Calculated properties

the Cu adatom on Al/Cu-terminated C2/m CuAl(20-1), top atoms shifted to the lowest form found in the cut's own cell, cell with β = 125° by r²SCAN (remark: not checked against measurements; this form of the face wouldn't be stable in equilibrium) → Vineyard attempt frequency (across [0-10]) 32 THz, magnitude of the saddle's imaginary frequency (across [0-10]) 0.8 THz
W self-adatom on the (321) face of BCC W, bulk-terminated surface by r²SCAN (remark: not checked against measurements) → Vineyard attempt frequency (along [-111]) 5.8 THz, magnitude of the saddle's imaginary frequency (along [-111]) 2.4 THz